DFT results

Q: What does RPBE at r2SCAN's lattice give for C on O's site next to Ti on Zr's site in monoclinic ZrO2 (P21/c) (charge +4, at a 3-fold site of O, C1 symmetry) (remark: the structure may be metastable in r2SCAN)?
A: The average C–O bond length over 2 bonds to the defect C is 1.291 Å.